{"formula": "Mg15Bi", "sg": "P-6m2", "xc": "r2SCAN", "real part ε1 of the complex permittivity for 633 nm light": -31, "imaginary part of the dielectric function at 633 nm": 15}
{"formula": "calcium lanthanum gallium oxide Ca2LaGaO", "sg": "P4/mmm, tetragonal", "xc": "r2SCAN", "real part ε1 of the complex permittivity for 633 nm light": 3.5, "imaginary part of the dielectric function at 633 nm": 15}
{"formula": "lanthanum zinc antimonide LaZnSb", "sg": "P3m1, trigonal", "xc": "r2SCAN+rVV10", "real part ε1 of the complex permittivity for 633 nm light": 4.4, "imaginary part of the dielectric function at 633 nm": 18}
{"formula": "ScMgTl2 intermetallic", "sg": "P4/mmm, tetragonal", "xc": "r2SCAN", "real part ε1 of the complex permittivity for 633 nm light": -14, "imaginary part of the dielectric function at 633 nm": 23}
{"formula": "Ti2VPdN", "sg": "P4/mmm", "xc": "r2SCAN", "real part ε1 of the complex permittivity for 633 nm light": 2.6, "imaginary part of the dielectric function at 633 nm": 27}
{"formula": "AsGeLa2", "sg": "Cmcm, orthorhombic", "xc": "r2SCAN+rVV10", "real part ε1 of the complex permittivity for 633 nm light": 9.3, "imaginary part of the dielectric function at 633 nm": 10}
{"formula": "ScCo4Al intermetallic", "sg": "F-43m, cubic", "xc": "r2SCAN", "real part ε1 of the complex permittivity for 633 nm light": -7.0, "imaginary part of the dielectric function at 633 nm": 23}
{"formula": "Mg3Rh2Ga3 intermetallic", "sg": "Cmcm, orthorhombic", "xc": "r2SCAN", "real part ε1 of the complex permittivity for 633 nm light": -2.9, "imaginary part of the dielectric function at 633 nm": 14}
{"formula": "AgF6Ni3O2", "sg": "P-3m1, trigonal", "xc": "r2SCAN+U", "real part ε1 of the complex permittivity for 633 nm light": -0.09, "imaginary part of the dielectric function at 633 nm": 4.5}
{"formula": "Ba2AuBi3 intermetallic", "sg": "Pmm2, orthorhombic", "xc": "r2SCAN+rVV10", "real part ε1 of the complex permittivity for 633 nm light": 3.2, "imaginary part of the dielectric function at 633 nm": 17}
{"formula": "bismuth selenide Bi5Se8", "sg": "F-43m, cubic", "xc": "r2SCAN+rVV10", "real part ε1 of the complex permittivity for 633 nm light": 15, "imaginary part of the dielectric function at 633 nm": 2.9}
{"formula": "Cu3Ag intermetallic", "sg": "C2/m, monoclinic", "xc": "r2SCAN", "real part ε1 of the complex permittivity for 633 nm light": -10, "imaginary part of the dielectric function at 633 nm": 6.1}
{"formula": "ScZn2Ga intermetallic", "sg": "Cmcm, orthorhombic", "xc": "r2SCAN", "real part ε1 of the complex permittivity for 633 nm light": -2.0, "imaginary part of the dielectric function at 633 nm": 21}
{"formula": "VRu2Ir intermetallic", "sg": "P1, triclinic", "xc": "r2SCAN", "real part ε1 of the complex permittivity for 633 nm light": 7.4, "imaginary part of the dielectric function at 633 nm": 48}
{"formula": "Ti2NbIn intermetallic", "sg": "Cmcm, orthorhombic", "xc": "r2SCAN", "real part ε1 of the complex permittivity for 633 nm light": 3.2, "imaginary part of the dielectric function at 633 nm": 21}
{"formula": "HfMnPt2", "sg": "P4/mmm", "xc": "r2SCAN", "real part ε1 of the complex permittivity for 633 nm light": 4.6, "imaginary part of the dielectric function at 633 nm": 17}
{"formula": "ZrTiZnIn intermetallic", "sg": "P4mm, tetragonal", "xc": "r2SCAN", "real part ε1 of the complex permittivity for 633 nm light": 0.62, "imaginary part of the dielectric function at 633 nm": 17}
{"formula": "C2GaGeSc4", "sg": "P-6m2, hexagonal", "xc": "r2SCAN", "real part ε1 of the complex permittivity for 633 nm light": -2.4, "imaginary part of the dielectric function at 633 nm": 15}
{"formula": "francium niobium telluride FrNbTe3", "sg": "P6_3mc, hexagonal", "xc": "r2SCAN+rVV10", "real part ε1 of the complex permittivity for 633 nm light": 2.1, "imaginary part of the dielectric function at 633 nm": 6.7}
{"formula": "Mg3InSn2 intermetallic", "sg": "Cmmm, orthorhombic", "xc": "r2SCAN", "real part ε1 of the complex permittivity for 633 nm light": -12, "imaginary part of the dielectric function at 633 nm": 23}
{"formula": "strontium platinum aluminum germanide SrPtAl2Ge", "sg": "I4mm, tetragonal", "xc": "r2SCAN", "real part ε1 of the complex permittivity for 633 nm light": 9.7, "imaginary part of the dielectric function at 633 nm": 20}
{"formula": "ZnGa15 intermetallic", "sg": "P-6m2, hexagonal", "xc": "r2SCAN", "real part ε1 of the complex permittivity for 633 nm light": -48, "imaginary part of the dielectric function at 633 nm": 29}
{"formula": "rhodium silicide RhSi4", "sg": "P3_121, trigonal", "xc": "r2SCAN", "real part ε1 of the complex permittivity for 633 nm light": 23, "imaginary part of the dielectric function at 633 nm": 22}
{"formula": "Zr6RhZn intermetallic", "sg": "R-3, rhombohedral", "xc": "r2SCAN", "real part ε1 of the complex permittivity for 633 nm light": -11, "imaginary part of the dielectric function at 633 nm": 29}
{"formula": "CoISe", "sg": "Pmmn, orthorhombic", "xc": "r2SCAN+rVV10", "real part ε1 of the complex permittivity for 633 nm light": 7.4, "imaginary part of the dielectric function at 633 nm": 12}
{"formula": "lanthanum ruthenium phosphide LaRuP", "sg": "P2_13, cubic", "xc": "r2SCAN", "real part ε1 of the complex permittivity for 633 nm light": -2.3, "imaginary part of the dielectric function at 633 nm": 23}
{"formula": "calcium nickel aluminum germanide Ca2Ni3AlGe4", "sg": "P-4m2, tetragonal", "xc": "r2SCAN", "real part ε1 of the complex permittivity for 633 nm light": -2.9, "imaginary part of the dielectric function at 633 nm": 10}
{"formula": "Fe3Co5 intermetallic", "sg": "Fmmm, orthorhombic", "xc": "r2SCAN", "real part ε1 of the complex permittivity for 633 nm light": -1.6, "imaginary part of the dielectric function at 633 nm": 17}
{"formula": "ordered Ba0.75Ca0.25Zn2", "sg": "P3m1, trigonal", "xc": "r2SCAN", "real part ε1 of the complex permittivity for 633 nm light": -2.8, "imaginary part of the dielectric function at 633 nm": 21}
{"formula": "SrNi intermetallic", "sg": "Cmcm, orthorhombic", "xc": "r2SCAN", "real part ε1 of the complex permittivity for 633 nm light": 1.0, "imaginary part of the dielectric function at 633 nm": 15}
{"formula": "Ni5PSb", "sg": "P4/mmm, tetragonal", "xc": "r2SCAN", "real part ε1 of the complex permittivity for 633 nm light": -4.2, "imaginary part of the dielectric function at 633 nm": 16}
{"formula": "strontium rhodium palladium arsenide Sr3Rh2Pd2As4", "sg": "P-3m1, trigonal", "xc": "r2SCAN", "real part ε1 of the complex permittivity for 633 nm light": 1.5, "imaginary part of the dielectric function at 633 nm": 14}